{"formula": "orthorhombic In2AlBSb4", "sg": "Amm2", "xc": "r2SCAN", "enthalpy of formation [eV per atom]": 0.06}
{"formula": "Zr2Zn3Ge", "sg": "Pmm2", "xc": "MACE-MPA-0 (machine-learned potential)", "enthalpy of formation [eV per atom]": -0.38}
{"formula": "CsCl-type cobalt monosilicide", "sg": "Pm-3m", "case": "+4.5% shear, axes [001] and [110]", "xc": "r2SCAN", "total magnetic moment per atom [μ_B/atom]": 0.46}
{"formula": "monoclinic Cd4Hg2Se4TeS", "sg": "Cm", "xc": "HSE12", "calculated Eg [eV]": 0.96}
{"formula": "orthorhombic In5GaP5Sb", "sg": "Pmm2", "xc": "PET-MAD-S 1.6 (machine-learned potential)", "lowest zone-center optical phonon frequency (negative if imaginary) [1/cm]": 35.89, "average lattice thermal conductivity at 300 K [W/mK]": 13.60, "lattice thermal conductivity (κxx + κyy + κzz)/3 at 300 K with one isotope per element [W/mK]": 13.73}
{"formula": "tetragonal W3Cu2", "sg": "I4/mmm", "xc": "HSE06", "lowest zone-center optical phonon frequency (negative if imaginary) [1/cm]": 104.4}
{"formula": "CaMn2P2", "sg": "P-3m1", "xc": "MVS", "total magnetic moment per atom [μ_B/atom]": 1.04}
{"formula": "tetragonal InSn2", "sg": "I4/mmm", "xc": "PBEsol", "remark": "doubtful: it relaxed to a cell whose proportions differ from the given one's by over 8%", "average DOS within approximately ±0.2 eV of the Fermi level [states/eV per atom]": 0.482, "⟨vF⟩ [10⁵ m/s]": 11.77, "Drude plasma energy ħω_p averaged over directions [eV]": 9.447, "Drude plasma frequency for light polarized in the basal plane [eV]": 9.624, "Drude ħω_p (c-axis component) [eV]": 9.082, "bulk resistivity × MFP, directional mean [10⁻¹⁶ Ω m²]": 7.855}